1. SiO2 (amorphous), one H2 molecule, at one cell's lowest site, centred 3.06 Å from the nearest atom of the undisturbed glass, closest contact H to O 2.78 Å, at rest: r2SCAN+rVV10 (remark: a learned potential made the glass) net Bader charge on the molecule 0.00 e, internuclear distance of the molecule's bond 0.746 Å, maximum atomic displacement of the glass 0.02 Å, distortion energy of the glass matrix 0.00 eV
2. Si27C18O45H54 model of organosilicate glass (SiCOH) with a methyl-to-silicon ratio of 2:3, one NO molecule, at one cell's bottleneck, centred 1.71 Å from the nearest atom of the undisturbed glass, closest contact O to H 2.52 Å, at the transition state: r2SCAN+rVV10 (remark: the glass is a bond-switching model; the search can miss sites where the gas takes an electron or reacts; what the saddle joins is unconfirmed; the top is approximate, as no saddle converged) net Bader charge on the molecule -0.01 e, integrated spin density on the molecule divided by the free-molecule value 0.97, internuclear distance of the molecule's bond 1.165 Å, maximum atomic displacement of the glass 1.23 Å, distortion energy of the glass matrix 0.20 eV
3. H-free amorphous silicon oxycarbide with 9 at.% C (Si42C10O64 model), one CO molecule, at one cell's bottleneck, in a ring of 10 Si, 1 C and 9 O atoms, centred 2.35 Å from the nearest atom of the undisturbed glass, closest contact C to O 2.55 Å, at the transition state: r2SCAN+rVV10 (remark: the glass is a bond-switching model; for the intact gas, which may also react with the glass) net Bader charge on the molecule -0.01 e, internuclear distance of the molecule's bond 1.140 Å, maximum atomic displacement of the glass 0.17 Å, distortion energy of the glass matrix 0.16 eV